According to optB88-vdW, ScYAl2O6 (P4/mmm) has an electron band mass of 0.72 m_0.
According to r²SCAN, Ge2ZrTiO6 (P4mm) has an electron band mass of 0.43 m_0.
According to GGA-PBEsol, Au3S2Tl (C2/m, No. 12) has an electron band mass of 0.25 m_0.
According to GGA-PBE, GeN8Si5 (Pm, No. 6) has an electron band mass of 0.46 m_0.
According to GGA-PBEsol, O9P2Te2 (Cc, No. 9) (uniaxial ε_[100] = +1.5%, ε⊥ = 0) (remark: doubtful) has an electron band mass of 2.62 m_0.
According to GGA-PBEsol, LaCuOSe (P4/nmm) (-1% biaxial strain in the (110) plane) has an electron band mass of 0.54 m_0.
At the rev-vdW-DF2 level, AsB2N (P-6m2, No. 187) shows an electron band mass of 0.12 m_0.
According to GGA-PBEsol, BaCd2P2 (P-3m1, No. 164) has an electron band mass of 0.06 m_0.
According to PBE+D3, Al3AsP2 (P3m1, No. 156) (fixed Ga3P2As cell) has an electron band mass of 0.33 m_0.
According to optB88-vdW, Al2HgO6Si (P-3m1, No. 164) (remark: doubtful: the gap is so narrow that the bands may be inverted) has an electron band mass of 0.32 m_0.
At the GGA-PBEsol level, HgS3Zn2 (P3m1, No. 156) ((0001) biaxial strain, ε = +1%) shows an electron band mass of 0.10 m_0.
According to PBE+D3(BJ), alpha-PbO2-type F2Zn has an electron band mass of 0.43 m_0.
According to GGA-PBEsol, GeO8Zr3 (Cm, No. 8) (remark: doubtful) has an electron band mass of 1.07 m_0.
At the GGA-PBEsol level, N2OTi2 (Cmc21, No. 36) ((100) biaxial strain, ε = -1%) shows an electron band mass of 0.95 m_0.
According to r²SCAN, LiLaHfZrO6 (I-4) (remark: doubtful) has an electron band mass of 1.03 m_0.
According to GFN1-xTB (tight binding), a nanosheet of S8SnZr3 has an electron band mass of 0.46 m_0.
At the GGA-PBEsol level, AsGa6P5 (P3m1, No. 156) (remark: doubtful) shows an electron band mass of 0.32 m_0.
According to AM05, Ge2N2O (Cmc21, No. 36) has an electron band mass of 0.32 m_0.
According to GGA-PBE, N8Si3Zr3 (R3, No. 146) ((0001) biaxial strain, ε = -4.5%) has an electron band mass of 1.50 m_0.
At the GGA-PBE level, AlInO6Sc2 (R3, No. 146) shows an electron band mass of 0.49 m_0.
At the SCAN level, HfO6PbSnSr (Pmmm, No. 47) (at a pressure of 9 GPa) shows an electron band mass of 0.52 m_0.
At the GGA-PBEsol level, O9Sr3Ti2Zr (P-3m1, No. 164) (+1.5% (11-20) biaxial strain, out-of-plane dimension fixed) shows an electron band mass of 0.58 m_0.
At the GGA-PBE level, Al3As2InP2 (Pm, No. 6) ((001) biaxial strain, ε = +0.8%) (remark: doubtful) shows an electron band mass of 0.34 m_0.
In the lab, O2Ti (anatase, I41/amd) at ambient pressure shows an electron mass of 1 m_e (smallest effective mass, slightly oxygen-deficient). At the MS2 level, O2Ti (Fd-3m, No. 227) (at a pressure of 1.5 GPa) shows an electron band mass of 0.97 m_0.